## ferroelectric Pca2_1 Hf0.5Zr0.5O2(001) film sandwiched between W(110) electrodes under short-circuit conditions, MFM stack with abrupt interfaces, single-domain ordered-alloy FE of 10 cation layers, BCC tungsten strained to the FE lattice, P counted from nonpolar cubic fluorite
LDA on r2SCAN+rVV10 geometries results
remark: the same calculation in r2SCAN+rVV10 missed its lab check; includes any change in the interface's bonding
change in the electron barrier on polarization switching (pointing away from the electrode minus toward it): -0.32 eV

## ferroelectric Pca2_1 Hf0.5Zr0.5O2(111) film sandwiched between Ru(0001) electrodes under short-circuit conditions, 6 cation planes thick, ordered alloy, hcp Ru strained to fit the film, abrupt single-domain model, polarization counted from cubic fluorite, with 1 O removed for each outermost cation at its top interface, at the top electrode
PBEsol with a finer k-mesh on r2SCAN+rVV10 geometries results
remark: the same calculation in r2SCAN+rVV10 missed its lab check; includes any change in the interface's bonding
change in the electron barrier on polarization switching (pointing away from the electrode minus toward it): 0.11 eV